Calculations on K2PbZn2S4 [C2/m] with r2SCAN+rVV10 yield a mean atoms-in-molecules (AIM) charge on K of 0.82 e, a mean atoms-in-molecules (AIM) charge on Pb of 1.04 e, a mean atoms-in-molecules (AIM) charge on Zn of 0.90 e and a mean atoms-in-molecules (AIM) charge on S of -1.12 e.
Calculations on Ba4La2Ti3Nb2O18 [R-3m] with r2SCAN yield a mean atoms-in-molecules (AIM) charge on Ba of 1.59 e, a mean atoms-in-molecules (AIM) charge on La of 2.21 e, a mean atoms-in-molecules (AIM) charge on Ti of 2.33 e, a mean atoms-in-molecules (AIM) charge on Nb of 2.79 e and a mean atoms-in-molecules (AIM) charge on O of -1.30 e.
Calculations on CrMn2Rh9 [P4/mmm] with r2SCAN yield a mean atoms-in-molecules (AIM) charge on Cr of 1.04 e, a mean atoms-in-molecules (AIM) charge on Mn of 0.91 e and a mean atoms-in-molecules (AIM) charge on Rh of -0.32 e.
Calculations on BaPd4Sn12 [Im-3] with r2SCAN yield a mean atoms-in-molecules (AIM) charge on Ba of 1.22 e, a mean atoms-in-molecules (AIM) charge on Pd of -0.85 e and a mean atoms-in-molecules (AIM) charge on Sn of 0.18 e.